r2SCAN+rVV10 with HSE06 band edges predicts that the hexagonal Sc2O2S (0001)/rhombohedral NaScO2 (0001) heterojunction has a valence band lineup (film measured from the substrate) of -2.07 eV and a conduction band lineup (film measured from the substrate) of -4.61 eV.
r2SCAN+rVV10 with HSE06 band edges gives I4/mcm RbN3(100) on P63mc CdSe(10-10) a valence band lineup (film measured from the substrate) of -0.925 eV and a conduction band lineup (film measured from the substrate) of 3.18 eV.
r2SCAN+rVV10 with HSE06 band edges gives the hexagonal Li3P (0001)/hexagonal WS2 (0001) heterojunction a valence band lineup (film measured from the substrate) of 0.935 eV and a conduction band lineup (film measured from the substrate) of 0.716 eV.
r2SCAN+rVV10 with HSE06 band edges predicts that the rhombohedral RbLuS2 (0001)/tetragonal CuInS2 (101) heterojunction has a valence band lineup (film measured from the substrate) of 0.671 eV and a conduction band lineup (film measured from the substrate) of 2.72 eV.